Computed values

(100)-oriented Pb$_{6}$S$_{5}$Te surface (C2/m, #12), 10.4 Å thick film
functional: sX-LDA
calculated bandgap energy: 0.99 eV

Ru3PtAl4 (R-3m), (11-20) surface, 4.2 Å film
functional: r2SCAN+SOC
electronic DOS in a window of about ±0.2 eV centered on the Fermi energy: 1.107 states/eV per atom

B$_{5}$N$_{3}$P$_{2}$ (Imm2, #44), neutral boron-on-phosphorus antisite defect, 70-atom supercell, elemental reference states
functional: WC
remark: doubtful: it includes the strain energy of another functional's geometry
E$_{f}$: 0.55 eV

CdSnZnO3 (P21/m), (010) surface, 4.4 Å film
functional: TM
remark: doubtful: it includes the strain energy of another functional's geometry
surface energy: 0.73 J/m2

Au$_{2}$RhSr$_{8}$ (C2/m, #12)
functional: DFT (r2SCAN)
a-axis lattice constant: 13.37 Å
b-axis length: 9.648 Å
c: 7.389 Å
theoretical density: 4.383 g/cm³
mean nearest-neighbor separation: 3.012 Å
conventional unit cell angle β: 107.8 deg

FeY$_{6}$Sb$_{2}$ (P$\bar{6}$2m, #189), substitutional silicon impurity at the antimony site, 1 of 6 replaced
functional: DFT (PBEsol)
a-axis lattice constant: 8.050 Å
c: 4.097 Å
average of the 9 shortest interatomic distances from the doping site: 3.103 Å
relative change in mean atomic volume: -1.415 %

SnPbCa$_{2}$O$_{6}$ (P2$_{1}$/c, #14)
functional: DFT (r2SCAN)
remark: doubtful
hole effective mass (harmonic mean over directions): 2.242 m_0

Sn$_{2}$FeMgO$_{6}$ (R3, #146)
functional: DFT (PBEsol)
electronic DOS in a window of about ±0.4 eV centered on the Fermi energy: 0.364 states/eV per atom
near-E$_{F}$ spin polarization: -94.62 %
largest local spin magnetic moment μ$_{spin}$: 3.502 μ_B

Pt$_{4}$Pd$_{4}$Si (Cm, #8)
functional: PET-MAD-S 1.6 (machine-learned potential)
remark: doubtful: the cell and its end members may not have kept one structure
ΔE$_{mix}$ vs. I4/mmm Pd$_{8}$Si and I4/mmm Pt$_{8}$Si: -38.24 meV atom⁻¹

Ba3Ti2SnO9 (Cmm2), neutral Ba-on-Ti antisite, 30-atom cell
functional: HSE12s
calculated max. energy gap near E$_{F}$: 5.107 eV
calculated E$_{LUMO}$ − E$_{HOMO}$: 5.107 eV

ordered Cd$_{0.75}$Hg$_{0.25}$S (P$\bar{4}$m2, #115), substitutional phosphorus impurity at the sulfur site (next to 4 Cd), 1 of 16 replaced
functional: PET-OMat-S+D3(BJ) (machine-learned potential)
substitution energy E$_{sub}$: 2.28 eV

(10$\bar{1}$1)-oriented Au$_{3}$Ba$_{2}$ surface (R$\bar{3}$m, #166), 12.2 Å thick film
functional: WC
remark: doubtful: it includes the strain energy of another functional's geometry
surface energy: 0.76 J/m2